Q: What does DFT (PBEsol) give for a (001) thin film of potassium iodide (KI) (about 10 Å thick, with Cs for the outermost K)?
A: The electron affinity is 1.01 eV.

Task: estimate the DFT (PBEsol) result for a Hg substitutional on In in Cu2In2S3Se (C2, #5) (12.5% Hg).
Answer: lattice constant a 12.49 Å, lattice constant b 5.545 Å, lattice constant c 5.532 Å, mean distance from the doped site to its 4 nearest neighbours 2.559 Å and change in volume per atom -0.146 %

Task: estimate the PET-OMat-S (machine-learned potential) result for a Ni substitutional on Li in lithium zinc phosphide (LiZnP) (F-43m, #216) (1 in 16).
Answer: substitution energy 1.82 eV

Task: estimate the hybrid DFT (HSE06) result for a two-dimensional crystal of diarsenic tritelluride (As2Te3) (C2/m, #12) (3 layers) (remark: doubtful: the step to a band edge, which was taken from another method's bands, may not hold here).
Answer: ionization energy 5.05 eV

Q: What does hybrid DFT (HSE06) give for a neutral Mg vacancy in a sheet of CaMg2I6 (27-atom cell) (remark: doubtful)?
A: The electron affinity is 4.41 eV.

Q: What does DFT (r2SCAN) give for the (110) surface of Ga4GeS8 (C2/m) (7.0 Å film) (remark: doubtful: the cells may differ in a second way, such as a distortion that only some of them made, so their differences needn't come from the stated change)?
A: The electron affinity is 4.48 eV.

Q: What does BLYP give for the (11-20) surface of InGaAs2 (P3m1) (4.1 Å film)?
A: The electron affinity is 3.29 eV.

Q: What does DFT (PBEsol) give for an As substitutional on P in Mo4BCP2 (P-3m1, #164) (1 in 8) (remark: doubtful: it includes the strain energy of another functional's geometry)?
A: The substitution energy is 0.58 eV.